the copper magnesium aluminum oxide CuMg14AlO16 (space group Pmmm) was studied in r2SCAN + spin-orbit coupling (remark: The undoped crystal's own electrons and holes change the coefficient by 10 μV/K or more up to 10¹⁸ per cm³ at 900 K, and the second set's often at heavier doping and lower temperature too. Those values hang on the gap, and on giving electrons and holes the same relaxation time. r2SCAN usually makes a gap too narrow. HSE06 gives these bands a gap of 2.64 eV), where its equilibrium electron-hole pair density of the undoped crystal at 600 K equals 8.6e+14 cm⁻³.
ZnO (space group P3m1) was studied in r2SCAN + spin-orbit coupling (remark: The undoped crystal's own electrons and holes change the coefficient by 10 μV/K or more up to 10¹⁸ per cm³ at 900 K, and the second set's often at heavier doping and lower temperature too. Those values hang on the gap, and on giving electrons and holes the same relaxation time. r2SCAN usually makes a gap too narrow. HSE06 gives these bands a gap of 2.44 eV), where its equilibrium electron-hole pair density of the undoped crystal at 600 K equals 7.3e+14 cm⁻³.
the barium strontium telluride Ba5SrTe6 (space group C2/m) was studied in HSE06 + spin-orbit coupling, where its equilibrium electron-hole pair density of the undoped crystal at 900 K equals 2.7e+14 cm⁻³.
ordered BaZr0.5Ti0.5S3 (space group R-3m) was studied in HSE06 + spin-orbit coupling, where its equilibrium electron-hole pair density of the undoped crystal at 300 K equals 3.1e+13 cm⁻³.
palladium dioxide (space group Pnnm) was studied in HSE06 + spin-orbit coupling, where its equilibrium electron-hole pair density of the undoped crystal at 600 K equals 4.2e+14 cm⁻³.
Cd3Zn2TeSe4 (space group Imm2) was studied in HSE06 + spin-orbit coupling, where its equilibrium electron-hole pair density of the undoped crystal at 600 K equals 1.2e+14 cm⁻³.